Calculated properties

When MnAuAg in I4mm is calculated with DFT-PBEsol, the density of states within about 0.2 eV of the Fermi energy is 0.320 states/eV per atom, the average Fermi velocity is 7.555 10⁵ m/s, the near-E$_F$ spin polarization is -7.63 %, the elastic stiffness coefficient c$_{11}$ is 140.4 GPa, the elastic stiffness coefficient c$_{12}$ is 140.9 GPa and the elastic stiffness coefficient c$_{13}$ is 113.9 GPa. When AgAuInNi in P3m1 is calculated with DFT-r2SCAN, the lowest q = 0 optical phonon frequency ν$_{opt}$ (minus sign if imaginary) is 52.26 cm^-1. When rock-salt MgS in Fm-3m is calculated with evGW@r2SCAN, the calculated E$_{gap}$ is 5.03 eV. When AlCoCu$_2$Pt$_2$ in Fmm2 (12 GPa) is calculated with DFT (LDA), the magnetic moment per atom is 0.13 μB per atom. When Ag$_2$RbSe$_2$Tl in P$\bar{3}$m1 (P$\bar{3}$m1 configuration, 62% heteroatomic pairs) is calculated with DFT-PBEsol, the cell volume per atom is 26.8 Å^3/atom. We ran DFT-r2SCAN on NiAl2 in C2/m (-1.5% biaxial strain in the (100) plane) and found that its longest Ni–neighbour distance in the first coordination sphere is 2.928 Å and its perpendicular strain ε$_⊥$ along the (100) normal is 1.070 %. We ran DFT-PBEsol on Fe5Pb in Cmmm and found that its crystal density is 10.32 g/cm^3, its mean NN distance is 2.467 Å, its a is 3.158 Å, its b is 12.07 Å, its lattice parameter c is 4.107 Å and its ⟨d⟩ from the Pb site to its 8 NNs is 2.638 Å. We ran DFT-HSE06 on Al$_6$CuRu$_2$ in C2/c ([010] axis strained uniaxially by -1%) and found that its calculated E$_{gap}$ is 0.00 eV. We ran MS1 on Ce2STeH2 in P-3m1 and found that its magnetic moment per atom is 0.33 μB per atom. We ran DFT-r2SCAN on MgAg2SiS2TeSe in Cc and found that its photon energy at which the absorption coefficient reaches 10 μm⁻¹ is 2.170 eV, its reflectance (589 nm) is 24.09 %, its n(589 nm) is 2.853, its extinction coefficient at 589 nm is 0.436, its n(193 nm) is 1.998 and its extinction coefficient at 193 nm is 1.636. When AlAsGa$_4$P$_4$ in Imm2 is calculated with PET-OMat-S (machine-learned potential), the E$_{form}$ is -0.44 eV/atom. We ran DFT-r2SCAN on Ta2Nb5 in I4/mmm (+2% biaxial strain in the (001) plane, other dimensions held) and found that its mean NN distance is 2.895 Å, its shortest Nb nearest-neighbour distance is 2.893 Å and its longest Nb–neighbour distance in the first coordination sphere is 2.900 Å. When CaO$_3$Sb in R$\bar{3}$ (shear strain of +3% between the [11$\bar{2}$0] and [0001] directions) is calculated with DFT-r2SCAN, the photon energy at which the absorption coefficient reaches 10 μm⁻¹ is 2.475 eV, the reflectance (589 nm) is 20.45 %, the n(589 nm) is 2.651, the extinction coefficient at 589 nm is 0.002, the n(193 nm) is 2.017 and the extinction coefficient at 193 nm is 1.051. When Mo$_3$O$_{12}$W in Cm (under biaxial strain of +3% in the (001) plane) is calculated with rev-vdW-DF2 (remark: doubtful), the directional harmonic mean hole mass ⟨1/m$_h$*⟩⁻¹ is 1.952 m₀. We ran DFT-HSE06 on CdO$_3$Sr$_2$ in C2/c and found that its cell volume per atom is 15.6 Å^3/atom. We ran r2SCAN+D3(BJ) on N in Immm (1.5 GPa) and found that its median of the energy distribution of optical transitions is 11.49 eV. When HfNiSi$_3$ in P2/m (ε$_{biax}$ = +1.6% in the (100) plane, all other strains zero) is calculated with DFT-PBEsol, the density of states within about 0.2 eV of the Fermi energy is 0.199 states/eV per atom, the total energy per atom referenced to zero strain is 9.091 meV per atom and the average of the two in-plane principal stresses (tension taken as positive) is 6.045 GPa. When Hf$_2$Nb$_4$ScZr in Cmm2 (Cmm2 configuration, 0% heteroatomic pairs) is calculated with TM, the density of states within about 0.4 eV of the Fermi energy is 1.480 states/eV per atom. When FeN$_2$Sr in Cmce (under biaxial strain of +1.5% in the (100) plane) is calculated with vdW-DF-cx, the calculated E$_{gap}$ is 0.00 eV. We ran DFT-r2SCAN on Cl$_6$FeKY in P312 and found that its max. atomic spin moment m$_s$ is 3.611 Bohr magnetons. We ran DFT-r2SCAN on CoNiSc$_2$Zn$_2$ in C2/m and found that its cell volume per atom is 14.8 Å^3/atom. We ran M06-SX on HfRh$_6$Sn in P4/mmm and found that its density of states within about 0.2 eV of the Fermi energy is 0.318 states/eV per atom. When Ag$_2$CoS$_4$Sn in I$\bar{4}$2m is calculated with DFT-PBEsol, the magnetic moment per atom is 0.36 μB per atom. We ran DFT-HSE06 on GaIr$_2$Ti in Fm$\bar{3}$m and found that its density of states within about 0.2 eV of the Fermi energy is 0.756 states/eV per atom and its average Fermi velocity is 3.616 10⁵ m/s.